Computed values

According to r²SCAN+rVV10, AlMe2Cl adsorbed on TiN(111), with a full layer of NH in the places of the next N (intact molecule, surface coverage 1.08 nm^-2) (remark: an idealized termination; a bond of the surface opens) has a shortest Al-N bond length between adsorbate and surface of 1.93 Å, a length of the shortest N-H···Cl H-bond, measured from the surface H atom to the acceptor of 2.21 Å, a largest Al-Cl bond length change upon adsorption of 0.143 Å and a largest Al-C bond length change upon adsorption of 0.053 Å.

At the r²SCAN+rVV10 level, AlMe2Cl adsorbed on a free monolayer of h-BN (coverage 0.74 per nm², intact) shows a shortest Al-N bond length between adsorbate and surface of 2.35 Å, a largest Al-Cl bond length change upon adsorption of 0.036 Å and a largest Al-C bond length change upon adsorption of 0.015 Å.

According to r²SCAN+rVV10, AlMe2Cl adsorbed on θ-TaN(0001), with a full layer of NH in the places of the next N (intact molecule, surface coverage 1.12 nm^-2) (remark: an idealized termination) has a shortest Al-N bond length between adsorbate and surface of 1.99 Å, a length of the shortest N-H···Cl H-bond, measured from the surface H atom to the acceptor of 2.49 Å, a largest Al-Cl bond length change upon adsorption of 0.123 Å and a largest Al-C bond length change upon adsorption of 0.043 Å.

At the rev-vdW-DF2 level, TMA on the clean ZrN(100) surface (intact molecule, surface coverage 0.73 nm^-2) shows a shortest Al-N bond length between adsorbate and surface of 1.94 Å.